Calculated properties

Formula, System, Functional, Remark, Log10 of the forward rate constant in s⁻¹ (200 °C), Log10 of the forward rate constant in s⁻¹ (300 °C), Log10 of the forward rate constant in s⁻¹ (400 °C), "Log10 of the backward rate constant in s⁻¹ (300 °C, per site at unit coverages)"
the reaction NH3* → NH2* + H* on Ir(111) precovered with 2.9 PF3 per nm², 1.03 nm² cell, harmonic transition-state theory on rev-vdW-DF2, this method missed its lab check on clean surfaces' barriers, 0.3, 2.4, 3.9, 5.8